{"formula": "Co2GeIrSi2", "sg": "P4mm", "xc": "PBEsol+DMFT", "largest screened d-shell local moment in the paramagnetic phase [μ_B]": 0.210, "max. d-shell μ_inst [μ_B]": 1.345, "quasiparticle mass enhancement": 1.276}
{"formula": "3R-niobium diselenide", "xc": "PBEsol+DMFT", "largest screened d-shell local moment in the paramagnetic phase [μ_B]": 0.277, "max. d-shell μ_inst [μ_B]": 1.713, "quasiparticle mass enhancement": 1.192}
{"formula": "MnPtTaTi", "sg": "F-43m", "xc": "PBEsol+DMFT", "largest screened d-shell local moment in the paramagnetic phase [μ_B]": 0.722, "max. d-shell μ_inst [μ_B]": 2.043, "quasiparticle mass enhancement": 1.322}
{"formula": "CaGe2NiSi", "sg": "I4mm", "xc": "PBEsol+DMFT", "largest screened d-shell local moment in the paramagnetic phase [μ_B]": 0.032, "max. d-shell μ_inst [μ_B]": 0.963, "quasiparticle mass enhancement": 1.057}
{"formula": "SrCuO2", "sg": "Cmcm", "case": "at 2.5 GPa", "xc": "PBEsol+DMFT", "largest screened d-shell local moment in the paramagnetic phase [μ_B]": 0.791, "max. d-shell μ_inst [μ_B]": 0.920}
{"formula": "full-Heusler AlCo2Mn", "xc": "PBEsol+DMFT", "largest screened d-shell local moment in the paramagnetic phase [μ_B]": 3.235, "max. d-shell μ_inst [μ_B]": 3.458}
{"formula": "AsNi2", "sg": "P4/nmm", "xc": "PBEsol+DMFT", "largest screened d-shell local moment in the paramagnetic phase [μ_B]": 0.088, "max. d-shell μ_inst [μ_B]": 1.005, "quasiparticle mass enhancement": 1.378}
{"formula": "Heusler Co2FeGe", "sg": "Fm-3m", "xc": "PBEsol+DMFT", "largest screened d-shell local moment in the paramagnetic phase [μ_B]": 2.573, "max. d-shell μ_inst [μ_B]": 2.761}
{"formula": "Mn3Si (trimanganese silicide)", "sg": "P4/mmm", "xc": "PBEsol+DMFT", "remark": "doubtful: the cells may differ in a second way, such as a distortion that only some of them made, so their differences needn't come from the stated change", "largest screened d-shell local moment in the paramagnetic phase [μ_B]": 1.749}
{"formula": "PdTe2 (palladium ditelluride)", "sg": "Pa-3", "xc": "PBEsol+DMFT", "largest screened d-shell local moment in the paramagnetic phase [μ_B]": 0.037, "max. d-shell μ_inst [μ_B]": 0.789, "quasiparticle mass enhancement": 1.028}
{"formula": "La2Mg2Pd", "sg": "I4/mmm", "xc": "PBEsol+DMFT", "largest screened d-shell local moment in the paramagnetic phase [μ_B]": 0.018, "max. d-shell μ_inst [μ_B]": 0.759, "quasiparticle mass enhancement": 1.003}
{"formula": "MgRuSc2", "sg": "P4/mmm", "xc": "PBEsol+DMFT", "largest screened d-shell local moment in the paramagnetic phase [μ_B]": 0.021, "max. d-shell μ_inst [μ_B]": 1.438, "quasiparticle mass enhancement": 1.025}